First-principles data

DFT-r2SCAN run on Li2ZrN2 (lithium zirconium nitride) in P-3m1 finished: cell volume per atom = 10.1 Å³ per atom
DFT-r2SCAN run on W18C19 in P-6 finished: net magnetization = 0.00 Bohr magnetons per atom